Calculations on the dissociation of BOC(CH3)(CHC(CH3)(O))* into acac* and B* on Ir(100) (acac: acetylacetonate) with rev-vdW-DF2 (remark: the barrier may be too low, as DFT didn't follow the whole path) yield a stretched B-O bond length in the TS geometry (bond breaking) of 2.40 angstrom, an imaginary frequency of the transition state (magnitude, rigid slab) of 78 cm^-1, a net adsorbate charge at the transition state from Bader analysis of -0.22 e and a ZPE difference between transition state and initial state of -0.03 eV.